First-principles data

Calculations on Ag5Sn [R32, rhombohedral] with MACE-MPA-0 (machine-learned potential) yield a lowest zone-centre optic mode frequency (negative when imaginary) of 54.66 cm⁻¹.
Calculations on In3GaSe3S [Cm] (+1.5% uniaxial strain along [001]) with rVV10 yield a lowest zone-centre optic mode frequency (negative when imaginary) of 41.03 cm⁻¹.